Calculated properties

ZrO2:Sc,Mo (12.5 and 6.25 cat%, respectively) in the monoclinic P21/c phase (fully relaxed Zr26Sc4Mo2O64 supercell, one special quasi-random structure) was studied in r2SCAN meta-GGA (remark: not checked against measurements), where its mean optical permittivity equals 5.05.
Pca2₁ Hf0.5Zr0.5O2:C (3.12% anion-site substitution, 3.12% of O sites vacant for charge compensation) (fully relaxed Hf16Zr16C2O60 supercell, one special quasi-random structure) was studied in r2SCAN meta-GGA (remark: not checked against measurements), where its mean optical permittivity equals 5.12.
Within r2SCAN meta-GGA, Al,F-codoped monoclinic Hf0.5Zr0.5O2 (P21/c) with Al on 6.25% of cation sites and F on 3.12% of anion sites (fully relaxed Hf15Zr15Al2O62F2 supercell, one special quasi-random structure) (remark: not checked against measurements) is found to have a mean optical permittivity of 4.55.
polar orthorhombic (Pca21) ZrO2 with Sr on 6.25% of the cation sites and W on 6.25% of the cation sites (fully relaxed Zr28Sr2W2O64 supercell, one special quasi-random structure) was studied in DFT-LDA (remark: not checked against measurements), where its mean optical permittivity equals 5.57.
ZrO2 (monoclinic, P21/c) with anion-site fractions of 3.12% N and 3.12% Cl (supercell of Zr32O60N2Cl2, σ_ij = 0 for all components) was studied in r2SCAN+rVV10 (remark: not checked against measurements), where its mean optical permittivity equals 5.05.
polar o-Hf0.5Zr0.5O2 co-doped with cation-site La (3.12%) and anion-site H (1.56%) (fully relaxed Zr16Hf15LaO63H supercell, one special quasi-random structure) was studied in GGA-PBEsol (remark: not checked against measurements), where its mean optical permittivity equals 5.34.
Within HSE06 hybrid DFT, HfO2:Y,V (3.12 and 3.12 cat%, respectively) in the monoclinic P21/c phase (fully relaxed Hf30YVO64 supercell, one special quasi-random structure) (remark: not checked against measurements) is found to have a mean optical permittivity of 4.32.
Within r2SCAN meta-GGA, Al-doped tetragonal (P42/nmc) Hf0.25Zr0.75O2 with Al on 6.25% of cation sites and compensating vacancies on 1.56% of O sites (fully relaxed Zr23Hf7Al2O63 supercell, one special quasi-random structure) (remark: not checked against measurements; the cell is held, and may deform if free) is found to have a mean optical permittivity of 4.86.